DFT results

Within r2SCAN with HSE06 band edges, Mg on Al's site in AlN in P42/mnm (in the growth that favours it most) (remark: further charges may be stable) is found to have an E_form (EF at midgap) of 0.68 eV. A Mg-on-Y substitution in CFN2Y in P21/m (equilibrated with the crystal's decomposition phases) was studied in r2SCAN with HSE06 band edges (remark: further charges may be stable), where its E_form (EF at midgap) equals 2.02 eV.